First-principles data

DFT-r2SCAN gives an O atom (bonded to 3 In and 1 Zn; 3.87 Å from the defect) at interstitial H (charge -1; as a hydroxyl; nearest metals Ga at 2.4 Å, In at 2.5 Å, Zn at 2.6 Å, In at 2.7 Å and Zn at 2.7 Å) in amorphous phase of InGaZnO₄ (270 K/ps quench) (remark: such values missed their lab check; a learned potential made the glass; it may ionize in a larger cell; metals trap two of the electrons, and in HSE06 such forms are almost never as stable as charge +1; includes a lasting rearrangement of the glass) a NQCC C_Q for ¹⁷O of 1.88 MHz and an asymmetry ηQ of the quadrupole coupling tensor of 0.53.